DFT results

Compound; Symmetry; Case; Theory; Result
AlIr2O6; P42/mnm, #136; (110) surface plane, slab: large; DFT-r2SCAN; "adsorption energy of H by r2SCAN -1.98 eV; adsorption energy of CH3 by r2SCAN -0.84 eV; adsorption energy of H less that of CH3 by r2SCAN -1.15 eV"
Ta2Ru; I4/mmm, #139; (103) surface plane, slab: large; DFT-r2SCAN; adsorption energy of H by r2SCAN -0.995 eV
Mo4Ni2C; Fd-3m, #227; (111) surface plane; DFT-r2SCAN; adsorption energy of H by r2SCAN -0.86 eV
Pt4Cu3Sn; I4/mmm, #139; (101) surface plane, slab: large; DFT-r2SCAN; adsorption energy of H by r2SCAN -0.693 eV